tetragonal As4CdGa2Sn (I-42m) | evGW0 from r²SCAN | least direct gap by evGW0: 0.63 eV
orthorhombic AgLaS3Sr (Pnma) | evGW0 from r²SCAN | least direct gap by evGW0: 3.67 eV
wolframite indium tantalate | evGW0 from r²SCAN | least direct gap by evGW0: 6.16 eV
orthorhombic beryllium silicon nitride | evGW0 from r²SCAN | least direct gap by evGW0: 7.77 eV